Calculated properties

* gaseous MoS2, name: molybdenum disulfide: CCSD(T)//ωB97X-D3(BJ) (remark: not checked against measurements; spin-contaminated) IP_ad 7.98 eV, anion vertical detachment energy 2.93 eV
* gaseous CoCl2(SMe2), name: dichloro(dimethyl sulfide)cobalt: r2SCAN-D4//ωB97X-D3(BJ) (remark: not checked against measurements; a ground state's spin is unsure) IP_ad 8.26 eV
* gaseous SnF4(OH2), name: aquatetrafluorotin: PBE0-D3(BJ)//ωB97X-D3(BJ) (remark: not checked against measurements; DFT may falsely share the charge between the ion's pieces) ionization energy (adiabatic, cation in loosely held pieces) 11.80 eV
* gaseous WCl2(OH), name: dichloro(hydroxo)tungsten: PBE0-D3(BJ)//ωB97X-D3(BJ) (remark: not checked against measurements; a ground state's spin is unsure) IP_ad 7.67 eV, adiabatic electron affinity 1.11 eV, anion vertical detachment energy 1.23 eV
* gaseous SiH2BrI, name: bromoiodosilane: r2SCAN-D4//ωB97X-D3(BJ) IP_ad 9.53 eV
* gaseous Sc(OH), name: hydroxoscandium: CCSD(T)//ωB97X-D3(BJ) (remark: not checked against measurements) IP_ad 6.56 eV, VEA 0.22 eV, adiabatic electron affinity 0.39 eV, anion vertical detachment energy 0.57 eV
* gaseous CuBr, name: copper monobromide: PBE0-D3(BJ)//ωB97X-D3(BJ) (remark: not checked against measurements; includes a large, rough spin-orbit shift) IP_ad 9.47 eV
* gaseous FeOF, name: fluorooxoiron: PBE0-D3(BJ)//ωB97X-D3(BJ) (remark: not checked against measurements; the double hybrid and the other functionals disagree; a ground state's spin is unsure) IP_ad 10.76 eV
* gaseous InCl3(AsH3), name: (arsine)trichloroindium: r2SCAN-D4//ωB97X-D3(BJ) (remark: not checked against measurements; DFT may falsely share the charge between the ion's pieces) ionization energy (adiabatic, cation in loosely held pieces) 9.42 eV
* gaseous NHBr, name: bromohydridonitrogen: ωB97M-V//ωB97X-D3(BJ) (remark: not checked against measurements; a ground state's spin is unsure) IP_ad 10.16 eV
* gaseous Si(GeH3)F3, name: trifluoro(germyl)silane: CCSD(T)//ωB97X-D3(BJ) (remark: not checked against measurements) IP_ad 10.45 eV, adiabatic electron affinity -0.02 eV, anion vertical detachment energy 1.64 eV
* gaseous ZrCl2Br2, name: dibromodichlorozirconium: B2GP-PLYP-D3(BJ)//ωB97X-D3(BJ) (remark: not checked against measurements) IP_ad 10.46 eV, VEA 1.09 eV, adiabatic electron affinity 1.61 eV, anion vertical detachment energy 2.10 eV
* gaseous Ga(NMe2)3, name: tris(dimethylamido)gallium: B2GP-PLYP-D3(BJ)//ωB97X-D3(BJ) (remark: not checked against measurements) IP_ad 7.28 eV, adiabatic electron affinity 0.04 eV, anion vertical detachment energy 0.90 eV
* gaseous CI4, name: tetraiodomethane: CCSD(T)//ωB97X-D3(BJ) (remark: not checked against measurements) IP_ad (cation rearranges during geometry optimization) 8.96 eV, VEA 1.55 eV, adiabatic electron affinity 2.22 eV, anion vertical detachment energy 2.16 eV
* gaseous CoH2, name: cobalt dihydride: PBE0-D3(BJ)//ωB97X-D3(BJ) (remark: not checked against measurements) IP_ad (cation rearranges during geometry optimization) 7.43 eV, VEA 1.34 eV, adiabatic electron affinity 1.36 eV, anion vertical detachment energy 1.35 eV
* gaseous CoMe(CO)2, name: dicarbonyl(methyl)cobalt: PBE0-D3(BJ)//ωB97X-D3(BJ) (remark: not checked against measurements; a ground state's spin is unsure) IP_ad 7.66 eV
* gaseous GaFBr2, name: dibromofluorogallium: ωB97M-V//ωB97X-D3(BJ) (remark: not checked against measurements) IP_ad 10.85 eV, VEA 0.65 eV, adiabatic electron affinity 1.97 eV, anion vertical detachment energy 3.22 eV
* gaseous GaH3, name: gallium trihydride: r2SCAN-D4//ωB97X-D3(BJ) (remark: not checked against measurements) ionization energy (adiabatic, cation in loosely held pieces) 10.15 eV, VEA 0.36 eV, adiabatic electron affinity 0.46 eV, anion vertical detachment energy 0.99 eV
* gaseous NbCl5(PH3), name: pentachloro(phosphine)niobium: PBE0-D3(BJ)//ωB97X-D3(BJ) (remark: not checked against measurements; DFT may falsely share the charge between the ion's pieces) ionization energy (adiabatic, cation in loosely held pieces) 9.15 eV
* gaseous TiO(OH), name: hydroxooxotitanium: ωB97M-V//ωB97X-D3(BJ) (remark: not checked against measurements) IP_ad 7.23 eV, VEA 0.91 eV
* gaseous SiBr, name: bromosilylidyne radical: CCSD(T)//ωB97X-D3(BJ) IP_ad 7.27 eV
* gaseous PGMEA, name: 1-methoxy-2-propyl acetate: PBE0-D3(BJ)//ωB97X-D3(BJ) (remark: not checked against measurements) IP_ad (cation rearranges during geometry optimization) 8.15 eV
* gaseous GeHF3, name: trifluorogermane: CCSD(T)//ωB97X-D3(BJ) (remark: not checked against measurements) IP_ad 13.32 eV, adiabatic electron affinity 0.44 eV, anion vertical detachment energy 2.91 eV
* gaseous Mo(OMe)3, name: trimethoxomolybdenum: r2SCAN-D4//ωB97X-D3(BJ) (remark: not checked against measurements; a ground state's spin is unsure) IP_ad 6.47 eV